[r²SCAN] Fe3Si(0001) slab [P6_3/mmc], 4.1 Å film (remark: doubtful): specific surface energy = 1.9 J/m^2
[DFT-LDA] Au3Cu(1 0 0) slab [I4/mmm], 5.9 Å film: E_vac − EF = 5.1 eV